DFT results

Formula; Space group; System; Theory; Remark; Result
rhombohedral CsCdAs3O6; R3; -; MACE-MPA-0+D3(BJ) (machine-learned potential); -; formation energy -1.4 eV per atom
CuAu-I ordered InGaAs2; -; -; LDA; -; energy relative to the Cm structure 6.21 meV/atom
rhombohedral In6GaSb2As5; R3m; -; PET-MAD-S 1.6 (machine-learned potential); -; bulk modulus 52 GPa
cubic Li2NaPb; Fm-3m; -; LDA; -; bulk modulus 28 GPa
monoclinic Sc3InN4; C2/m; biaxially strained by +1% in the (001) plane; SevenNet-0 (machine-learned potential); -; "energy relative to the unstrained cell 2.354 meV/atom; mean in-plane stress, positive in tension 3.159 GPa"
Pb2HfTiO6; P4/mmm; -; PBEsol; doubtful; electron effective mass 0.72 electron masses
TiAgAl2; P3m1; on the lattice of TiNiAl2; PBE; -; "mean distance to the nearest neighbour 2.648 Å; mean distance from the Ag site to its 12 nearest neighbours 2.774 Å"
tetragonal BaSrHf2O6; P4/mmm; -0.8% strain applied along the [100] axis; CHGNet 0.3.0+D3(BJ) (machine-learned potential); -; "energy relative to the unstrained cell 0.835 meV/atom; uniaxial stress, positive in tension -2.300 GPa"